First-principles data

## tetragonal molybdenum disilicide (MoSi$_2$) [I4/mmm], freestanding 0.78-nm-thick (001)-oriented thin film, slab of 6 atomic layers cleaved to leave Si 1.29 Å above the underlying Mo plane on each face
DFT-r2SCAN results
remark: not checked against measurements
excess energy over the bulk crystal (0 K): 0.515 eV/atom
excess energy per nominal surface area (0 K): 2.41 J/m²

## the reaction Ru(CO)* → Ru* + CO* on Ru(0001) precovered with 9.8 CO per nm², 1.02 nm² cell
optB88-vdW//rev-vdW-DF2 results
remark: the same calculation in rev-vdW-DF2 missed its lab check on clean surfaces' barriers; an adsorbed state may be short-lived; only an estimate, as no saddle converged
activation barrier from the adsorbed reactant: 0.14 eV

## α-cristobalite SiO$_2$(101) with single silanols (one OH per surface Si) at 4.9 per nm², reaction O-Hf(NEtMe)3* + NH3 → O-Hf(NH2)(NEtMe)2* + HNEtMe (co-reactant's ligand exchange; following O-H* + Hf(NEtMe)4 → O-Hf(NEtMe)3* + HNEtMe; the grafted Hf is bonded to one O and one OH of the surface), 1.63 nm² surface cell
rev-vdW-DF2//r2SCAN+rVV10 results
remark: r2SCAN+rVV10 missed its lab check on barriers; a barrierless path may exist; a lower path may exist; other bonds change too
activation barrier (from the adsorbed state): 1.15 eV
transition-state energy (relative to the separated reactants): 0.39 eV
reverse barrier (from the adsorbed products): 0.95 eV

## Si(100)-(2×1):H with one H per dimer atom, SiH3(NSi2H6) adsorbed, 1.18 nm² supercell
rev-vdW-DF2//r2SCAN+rVV10 results
remark: not checked against measurements
molecular adsorption energy (negative if bound): -0.44 eV

## gaseous YO, name: yttrium monoxide
binary-encounter-Bethe (BEB) theory on Hartree-Fock orbitals with an ωB97M-V threshold results
remark: not checked against measurements; Hartree-Fock's electronic state may differ from DFT's
total electron-impact ionization cross section at 8 eV: 0.945 Å²
total electron-impact ionization cross section at 10 eV: 1.72 Å²
total electron-impact ionization cross section at 12 eV: 2.51 Å²
total electron-impact ionization cross section at 15 eV: 3.73 Å²
total electron-impact ionization cross section at 20 eV: 5.07 Å²
total electron-impact ionization cross section at 30 eV: 6.32 Å²

## amorphous In-Ga-Zn oxide (In:Ga:Zn = 1:3:2), Ga atom (bonded to 4 O; 3.20 Å from the defect) at an O vacancy holding one H (charge -1; as H on metal; the missing O was bonded to 1 Ga and 3 Zn; nearest metals Ga at 1.6 Å, Zn at 1.6 Å, Ga at 2.0 Å, Ga at 3.2 Å and Ga at 3.3 Å)
HSE06 on r2SCAN geometries results
remark: such values missed their lab check; a learned potential made the glass; it may ionize in a larger cell; metals trap two of the electrons, and in HSE06 such forms are almost never as stable as charge +1
quadrupole coupling C_Q of ⁷¹Ga: 13.4 MHz

## Mg-substituted polar orthorhombic Hf$_{0.5}$Zr$_{0.5}$O$_2$ with Mg on 3.12% of cation sites and 1.56% of the O sites vacant to compensate it, stress-free, one Zr$_{16}$Hf$_{15}$MgO$_{63}$ SQS, monodomain, 1 = long axis, 3 = polarization direction with fluorite as the nonpolar reference
DFT (LDA) results
remark: not checked against measurements
elastic constant C44: 84 GPa
elastic constant C55: 88 GPa
elastic constant C66: 125 GPa

## rutile TiO$_2$ with 2 W_Ti + 1 V_Ti per 8 f.u., lowest-energy configuration found, zero stress, space group C2/m, axes of the ideal rutile cell with a ≤ b
DFT (LDA) results
remark: the same calculation in PBEsol on the r2SCAN+rVV10 structure missed its lab check
optical permittivity along a: 6.92
optical permittivity along b: 6.92
optical permittivity along c: 7.17

## gaseous ZnI, name: zinc monoiodide
ωB97M-V//ωB97X-D3(BJ) results
change in the cation's energy on relaxing from the neutral's geometry: -0.08 eV
change in the anion's energy on relaxing from the neutral's geometry: -0.36 eV

## orthorhombic tantalum(V) nitride, substitutional boron on the nitrogen site ($\mathrm{B_{N}}$), substitutional on Wyckoff letter c (multiplicity 4), tantalum coordination number 4, mean neighbour distance 2.14 Å
DFT-HSE06 results
remark: a charge may not be stable; a further charge may be stable
lowest stable charge: -2 e

## trigonal Li$_5$In$_4$ [P-3m1], structure optimized with r2SCAN
DFT-r2SCAN results
mean Fermi velocity: 10.2 ×10⁵ m/s

## bare monoclinic HfO2(-111), Cl atom (in Cl3Si; bonded to Si) of reacted SiCl4 (split into Cl3Si (on Hf and O) and Cl (on Hf)), coverage 0.76 per nm²
HSE06 ΔSCF on r2SCAN+rVV10 geometries results
remark: not checked against measurements; other products may be lower
core-level Cl 2p3/2 binding-energy shift (relative to Cl bonded to Si in gaseous SiCl4): -0.85 eV

## the Zr adatom on Al-terminated D023 Al3Zr(110), ideal cut, lowest-energy termination
RPBE results
remark: not checked against measurements; its lowest form is Zr on Al's site plus Al adatom
effective formation energy (against the bulk, stoichiometric crystal at 300 °C): 1.37 eV

## gas-phase dissociation TiCl3(NEtMe) → TiCl2(NEtMe) + Cl
ωB97M-V//ωB97X-D3(BJ) results
remark: not checked against measurements
bond dissociation energy at 0 K: 3.97 eV

## pristine Ir(111), Cl atom (bonded to Hf, and to Ir of the surface; one of 3 alike) of intact adsorbed HfCl4, θ = 0.98 nm⁻²
PBEsol ΔSCF on r2SCAN+rVV10 geometries results
remark: its lab check passed, but had no case like this
core-level Cl 2p3/2 binding energy (from the Fermi level, calibrated to one measured line): 198.42 eV

## abstraction SiHCl$_3$(g) + CH$_3$(g) → SiHCl$_2$(g) + CH$_3$Cl(g)
ωB97M-V//ωB97X-D3(BJ) results
Eckart tunneling factor at the highest transition state (100 °C): 1.1
Eckart tunneling factor at the highest transition state (200 °C): 1.1
Eckart tunneling factor at the highest transition state (300 °C): 1.1
Eckart tunneling factor at the highest transition state (400 °C): 1

## formation of SiCl$_3$* and an adsorbed hydrogen atom from SiHCl$_3$* on silicon-terminated C49-type TiSi$_2$(021) (Miller indices for a < c < b)
harmonic transition-state theory on optB88-vdW//rev-vdW-DF2 results
remark: the same calculation in rev-vdW-DF2 missed its lab check on barriers
log10 of the forward rate constant in s⁻¹ (200 °C): 9.6
log10 of the forward rate constant in s⁻¹ (300 °C): 10.0
log10 of the forward rate constant in s⁻¹ (400 °C): 10.3
log10 of the backward rate constant in s⁻¹ (300 °C, per site at unit coverages): 3.3
log10 of the reaction probability per collision from the gas (300 °C): -2.4

## *BH$_2$Cl → *BH$_2$ + *Cl over Ni(111)
optB88-vdW//rev-vdW-DF2 results
remark: the same calculation in rev-vdW-DF2 missed its lab check
activation barrier from the adsorbed reactant: 0.26 eV
energy of the transition state relative to the gas-phase reactant: -1.51 eV

## added In atom in a-Si:H (H content 10 at.%), E$_F$ at midgap
DD-PBE0 on r2SCAN geometries results
remark: not checked against measurements; a learned potential made the glass; the cell was lower at charge 0, which isn't counted
most stable charge state: 1 e

## gas-phase dissociative electron attachment e⁻ + GeMe3(NC4H8) → GeMe2(NC4H8)⁻ + CH3, ligand: pyrrolidino
r2SCAN-D4//ωB97X-D3(BJ) results
remark: not checked against measurements
thermochemical threshold energy at 0 K: 1.72 eV

## silicon-doped R3m InGaZnO$_4$ with a dopant concentration of 1.4×10²¹ cm⁻³ (11.1% of the indium sites), crystal with separate Ga and Zn layers, neutral dopants in a periodic supercell, undoped r2SCAN lattice parameters, without SOC
HSE06 on r2SCAN geometries results
remark: this method missed its lab check
optical effective mass along c (undoped host with as many electrons in rigid bands): 0.534 m_e
optical effective mass perpendicular to c (undoped host with as many electrons in rigid bands): 0.424 m_e

## bare ZrN(100), etch step CCl4(g) → CCl3 (on 2 Zr) + Cl (on 1 Zr), where the CCl3 is held only through its Cl, with no bond from its C to the surface (CCl4 breaking its C-Cl bond), 1.36 nm² cell
r2SCAN+rVV10 results
remark: a far lower form of the product probably exists; its electronic state is in doubt
zero-point correction to the reaction energy (from the separated reactants to the product): -0.05 eV

## the gas-phase dissociation SiBr2I → SiBrI + Br
r2SCAN-D4//ωB97X-D3(BJ) results
remark: not checked against measurements
bond dissociation energy at 0 K: 2.52 eV

## anatase-structured TiO$_2$–GeO$_2$ ordered as a (001) superlattice, alternating 3 and 1 cation layers, stress-free, space group P-4m2, axes of the ideal anatase cell with a ≤ b
r2SCAN+rVV10 results
remark: this method missed its lab check
soft-mode frequency along a: 274 cm-1
soft-mode frequency along b: 274 cm-1
soft-mode frequency along c: 411 cm-1
soft-mode share of the ionic permittivity along a: 0.46
soft-mode share of the ionic permittivity along b: 0.46
soft-mode share of the ionic permittivity along c: 0.95

## originally adsorbate-free amorphous InGaZnO$_4$ following oxygen-to-chlorine exchange (0.9 O removed per nm², 2 Cl added per O removed), 1.16 nm² surface cell
rev-vdW-DF2//r2SCAN+rVV10 results
remark: one patch of a glass that a learned potential made
shift of the vacuum level from the unmodified surface (against the potential deep in the slab): 0.18 eV

## bond scission in a free Ni(CO)(N$_2$) molecule to form Ni(CO) and N$_2$
r2SCAN-D4//ωB97X-D3(BJ) results
remark: not checked against measurements
bond dissociation energy at 0 K: 1.46 eV

## aqueous conversion of [TiF2(OH)2(H2O)2] (distorted octahedral, singlet) to [TiOF2(H2O)2] (square pyramidal, singlet), stoichiometry completed with H₂O(l)
LC-ωPBE-D3(BJ)/SMD//B3LYP-D4 with no outer waters results
remark: not checked against measurements
standard Gibbs energy change at 25 °C: 8.1 kJ/mol

## polar Pca2₁ phase of Hf$_{0.5}$Zr$_{0.5}$O$_2$ with 12.5 cat.% Ti, stress-free, one Hf$_{14}$Zr$_{14}$Ti$_4$O$_{64}$ SQS, monodomain, 1 = long axis, 3 = polarization direction with fluorite as the nonpolar reference
DFT (LDA) results
remark: not checked against measurements
elastic constant C11: 378 GPa
elastic constant C22: 397 GPa
elastic constant C33: 378 GPa
elastic constant C23: 129 GPa
elastic constant C13: 110 GPa
elastic constant C12: 149 GPa

## D022 Al3Ta [I4/mmm], averaged over orientations, single crystal with fully diffuse surfaces, D022 structure
RPBE + a Boltzmann size-effect model results
remark: not checked against measurements; its bulk resistivity comes from a calculation that missed its lab check
thin-film resistivity at 295 K (5 nm thick): 80.9 μΩ cm
thin-film resistivity at 295 K (10 nm thick): 56.3 μΩ cm
thin-film resistivity at 295 K (20 nm thick): 42.2 μΩ cm
thin-film resistivity at 295 K (50 nm thick): 32.7 μΩ cm

## the gas-phase dissociation Rh(PF3)4⁻ → Rh(PF3)3 + PF3⁻
ωB97M-V//ωB97X-D3(BJ) results
remark: not checked against measurements
dissociation energy at 0 K: 5.46 eV

## wurtzite-type Al$_{0.67}$Sc$_{0.33}$N with magnesium substituted on 2.08% and titanium on 2.08% of the cation sites, unstressed, one Al$_{30}$Sc$_{16}$TiMgN$_{48}$ SQS, +P to −P along the lowest unconstrained path located, 48 f.u. switched
HSE06 on r2SCAN+rVV10 geometries results
remark: not checked against measurements
switching barrier: 57.4 meV per formula unit

## isolated neutral N–W diatomic system, ΔE = E$_{pair}$ − ΣE_atom, lowest electronic state identified
scalar-relativistic PBE0 results
remark: not checked against measurements
interaction energy (0.5 Å apart): 771.0 eV
interaction energy (0.6 Å apart): 424.1 eV
interaction energy (0.7 Å apart): 238.3 eV